Computed values

| Compound | System | Method | Result |
|---|---|---|---|
| gaseous CH3Br | - | PBE0-D3(BJ) | dipole moment μ 1.84 D; orbital energy of the HOMO -7.93 eV; calculated energy difference between the LUMO and the HOMO 7.49 eV; zero-point vibrational correction 97.7 kJ mol⁻¹; S⦵(298 K) 246 J/(mol K); harmonic wavenumber of the most intense infrared absorption 1328 1/cm |
| gaseous Rh(chd)Cl | chd: 1,3-cyclohexadiene | ωB97X-D3(BJ) | molecular dipole moment 5.75 D |
| gaseous AlMe3(PMe3) | name: trimethyl(trimethylphosphine)aluminium | ωB97M-V without VV10//ωB97X-D3(BJ) | molecular dipole moment 5.24 D |
| gaseous MoO2(OSi(NH2)3)Br | - | ωB97X-D3(BJ) | molecular dipole moment 6.37 D |